Computed values

monoclinic HfO₂, (Ti_Hf–Nᵢ) defect complex, most favourable atomic arrangement for each defect charge
functional: HSE06
remark: not checked against measurements
transition level above valence band (+1/-1): 2.66 eV
pressure coefficient of the transition level's height above the valence band (+1/-1): 18 meV/GPa
pressure coefficient of the transition level's depth below the conduction band (+1/-1): -18 meV/GPa